DFT results

Mg2CdO3 (P-3m1)
functional: HSEsol
calculated direct band gap: 3.91 eV
mass per unit volume: 5.62 g cm⁻³
energy relative to competing phases: 52 meV per atom

SrV4O8 (C2/m), (001) face
functional: r²SCAN+U
E_ads(H2O) on a metal or metalloid ion: -1.42 eV
E_ads(NH3) on a metal or metalloid ion: -1.12 eV
E_ads(H2O) − E_ads(NH3) on a metal or metalloid ion: -0.30 eV

CdO (Fm-3m), interstitial As
functional: a hydrogen-like model (on r²SCAN's band mass)
remark: a hydrogen-like estimate
deepest defect energy level (above the VBM or below the CBM, whichever is closer): 0.17 eV

Ti8V15O52(PO4) (R3)
functional: hybrid DFT (HSE06)
calculated direct band gap: 3.46 eV

SmPdAl (Pnma)
functional: DFT (r2SCAN)
remark: 4f moments left out
total magnetic moment per atom: 0.00 Bohr magnetons per atom

Sc3HfO6 (P21/m)
functional: DFT (r2SCAN)
compression modulus: 203 GPa

Pd2Cu3 (P4/mmm)
functional: DFT (r2SCAN)
atomic volume: 12.9 Å³/atom

TiBe4 (I4/mmm)
functional: DFT (r2SCAN)
formation energy from the elements: -0.10 eV per atom